According to RPBE ΔSCF on r²SCAN+rVV10 geometries, a surface Mo atom (bonded to 2 O and 10 Mo, and to Cl of the adsorbate; 1.1 Å below the adsorbate-free surface's top heavy atom; one of 2 alike) beside reacted Cl2 (split into 2 × Cl (on Mo)) on Mo(110)-(2×1) with 0.5 ML of O in threefold hollow sites (coverage 0.89 per nm²) (remark: other products may be lower) has a core-level Mo 3d5/2 binding energy (from the Fermi level, calibrated to one measured line) of 228.30 eV and a core-level Mo 3d5/2 binding-energy shift (relative to the substrate's own line) of 0.40 eV.